Calculated properties

r2SCAN gives triclinic Gd4Zr3O12 (gadolinium zirconium oxide) (P-1) an E_hull of 11 meV per atom, a cohesive energy per atom of 7.30 eV atom⁻¹ and a density of 7.06 g/cm³.
r2SCAN gives triclinic Ca2C2I (P-1) a 400–700 nm absorption cross section per volume of a sphere in water in the small-particle limit of 9.1 μm²/μm³ and a 700–1350 nm absorption cross section per volume of a sphere in water in the small-particle limit of 16 μm²/μm³.
r2SCAN gives Ag3ScSb3Se8 (R-3m) an Ag 4d projected DOS at the Fermi level (states/eV per Ag atom) of 0.12, a Sc 3d projected DOS at the Fermi level (states/eV per Sc atom) of 0.16, a Sb 5s projected DOS at the Fermi level (states/eV per Sb atom) of 0.18, a Sb 5p projected DOS at the Fermi level (states/eV per Sb atom) of 0.057 and a Se 4p projected DOS at the Fermi level (states/eV per Se atom) of 0.30.
r2SCAN predicts that Ag3Sc3HfSe8 (R-3m) has a ratio of bulk modulus to shear modulus of 3.50, a longitudinal acoustic velocity of 3.65 km/s, a shear sound velocity of 1.66 km/s, a mean sound speed of 1.87 km/s, a Debye temperature (Θ_D) of 195 K and a lower limit of lattice thermal conductivity of 0.48 W/(m·K).
r2SCAN predicts that orthorhombic VWPt2 intermetallic (Cmmm) has a ΔH_f of -0.42 eV atom⁻¹.
r2SCAN+rVV10 predicts that monoclinic C16H8F6 (C2/c) has an energy spacing of the two uppermost valence bands of 0.00 eV.
r2SCAN predicts that Ti2IrPt (Cmmm) has an imaginary dielectric function ε_2 (interband only) at 3 eV of 20 and an imaginary dielectric function ε_2 (interband only) at 5 eV of 12.
r2SCAN+rVV10 predicts that triclinic C14H28Co3N6O20P4 (P-1) has a bulk modulus B of 28 GPa.
r2SCAN+rVV10 gives monoclinic Ba2Bi2S5 (barium bismuth sulfide) (C2/m) a ΔH_f of -1.30 eV atom⁻¹.
r2SCAN gives tetragonal FeCo5Al4 intermetallic (P4/mmm) a 400–700 nm absorption cross section per volume of a sphere in water in the small-particle limit of 15 μm²/μm³ and a 700–1350 nm absorption cross section per volume of a sphere in water in the small-particle limit of 6.0 μm²/μm³.
r2SCAN+rVV10 shifted to the HSE06 gap gives Tl2MnHf2Se6 (C2/m) a calculated onset energy in excess of the band gap E_g of 0.33 eV, a direct absorption onset at α = 10 μm⁻¹ of 2.21 eV, a linear absorption coefficient (direct transitions, 589 nm) of 6.8 per μm and an ideal solar cell efficiency for a 0.5 μm thick absorber with direct absorption only of 21.5 %.
r2SCAN gives CaAu5 (F-43m) a bare Drude plasma energy of 4.53 eV, a localised surface plasmon Q factor (−ε_1/ε_2) for 633 nm light of 0.48, an α_s (opaque sample) of 38 %, a luminous transmittance of a 10 nm thick film of 28 % and an interband ε_2 averaged over 800–2500 nm of 33.
r2SCAN+rVV10 predicts that hexagonal Ba3SnN (barium tin nitride) (P63/mmc) has a mean atoms-in-molecules (AIM) charge on Ba of 1.19 e, a mean atoms-in-molecules (AIM) charge on Sn of -1.80 e and a mean atoms-in-molecules (AIM) charge on N of -1.76 e.
r2SCAN gives SrCuP2 (Fmm2) a shortest P–P bond length of 2.19 angstrom, a minimum copper–phosphorus bond distance d_min of 2.35 angstrom and a minimum strontium–phosphorus bond distance d_min of 3.08 angstrom.
r2SCAN predicts that AgTiF6 (P-1) has a ratio of bulk modulus to shear modulus of 1.41, a longitudinal acoustic velocity of 3.13 km/s, a shear sound velocity of 1.89 km/s, a mean sound speed of 2.09 km/s, a Debye temperature (Θ_D) of 259 K and a lower limit of lattice thermal conductivity of 0.67 W/(m·K).
r2SCAN shifted to the HSE06 gap+SOC gives tetragonal PbZnCl4 (lead zinc chloride) (I41/amd) a static index of refraction (electronic only) of 1.93, an electronic part of the relative permittivity (ε_el) of 3.73, a real part of the complex refractive index at 589 nm of 2.00, an optical birefringence (λ → ∞) of 0.010, a birefringence at a wavelength of 589 nm of 0.003 and an Abbe number V_d of 19.
r2SCAN gives La2YRu (Cmcm) a La-site V_zz of -7.73 ×10²¹ V/m², an EFG asymmetry parameter η at the La site of 0.80, a size of the La NMR quadrupolar coupling C_Q of 38.5 MHz, a maximum lanthanum nuclear quadrupole resonance (NQR) frequency of 7.69 MHz, an Y-site V_zz of -6.89 ×10²¹ V/m² and an EFG asymmetry parameter η at the Y site of 0.82.
r2SCAN+rVV10 gives orthorhombic CsTiS2 (cesium titanium sulfide) (Ama2) a calculated smallest valence-to-conduction band separation at the same k-point of 1.01 eV.
r2SCAN+U gives Ba2La2MnW2O12 (R-3m) a splitting between the top valence band and the next same-spin band of 0.04 eV.
r2SCAN gives hexagonal Pb5Ge3O11 (P-6) a calculated spin-orbit-corrected direct band-gap energy of 2.59 eV. Experiment gives Pb5Ge3O11 (P3) a band gap of 3.2 eV (single crystal, approximate).
r2SCAN predicts that trigonal PbGaTeO6 (P-31c) has a lightness in the CIE L*a*b* color space of 46, an a* (CIELAB colour) of 2, a CIELAB b* of -5 and a chroma in the CIE L*a*b* colour space of 5.
r2SCAN shifted to the HSE06 gap+SOC gives orthorhombic RbK2Tl2Cl5 (rubidium potassium thallium chloride) (Immm) a direct absorption onset at α = 1 μm⁻¹ of 3.89 eV, a calculated onset energy in excess of the band gap E_g of 0.00 eV, a direct absorption onset at α = 10 μm⁻¹ of 4.42 eV, a linear absorption coefficient (direct transitions, 589 nm) of 0.00 per μm and an ideal solar cell efficiency for a 0.5 μm thick absorber with direct absorption only of 0.1 %.
r2SCAN gives tetragonal Pt2CuSn intermetallic (P4/mmm) a 400–700 nm absorption cross section per volume of a sphere in water in the small-particle limit of 15 μm²/μm³ and a 700–1350 nm absorption cross section per volume of a sphere in water in the small-particle limit of 6.6 μm²/μm³.
HSE06 predicts that trigonal CoPd2O6 (cobalt palladium oxide) (P-31m) has a calculated bandgap of 2.52 eV.